{"compound": "Ga6P2AsSb3", "space_group": "P1, #1", "system": "neutral antisite As on the Ga sublattice (As_Ga) (site 5 of 6), calculated in a cell of 24 atoms", "method": "ωB97X", "calculated max. energy gap near EF [eV]": 4.325, "calculated energy of the lowest unoccupied state relative to the highest occupied state [eV]": 4.325}
{"compound": "Ca2CrPO7", "space_group": "Cm, #8", "system": "neutral Ca vacancy (V_Ca), calculated in a cell of 33 atoms", "method": "TM", "total spin magnetic moment of the cell [μ_B]": 1, "largest local magnetic moment (spin contribution) [μ_B]": 0.503}
{"compound": "SrCa8Pd6", "space_group": "R-3", "system": "neutral Sr interstitial, 30-atom cell", "method": "DFT-LDA", "mean density of states in a window of roughly ±0.4 eV centred on EF [states/eV per atom]": 0.455}
{"compound": "Nb2Ru2Au", "space_group": "P4/mbm, #127", "system": "neutral Au vacancy (V_Au), supercell size: 30 atoms, reference: pure elements", "method": "GGA-PBEsol", "formation enthalpy [eV]": 2.51}
{"compound": "ZrPd2In (1 1 0) surface", "space_group": "Fm-3m, #225", "system": "film 6.9 angstroms in thickness", "method": "r²SCAN", "work function [eV]": 3.96}
{"compound": "In3Se4", "space_group": "P-43m, #215", "system": "P atom occupying a Se lattice site (P_Se), substitution level 1/16", "method": "GGA-PBEsol", "energy of substitution [eV]": 0.21}
{"compound": "SrMg5P4", "space_group": "P-3m1", "system": "(11-20) surface, 4.2 Å film", "method": "HISS", "ionization potential (IP) [eV]": 4.95}
{"compound": "CaTi2O4", "space_group": "Cmcm, #63", "system": "Sb atom occupying a Ca lattice site (Sb_Ca), substitution level 1/6", "method": "HISS", "mean density of states in a window of roughly ±0.4 eV centred on EF [states/eV per atom]": 0.107}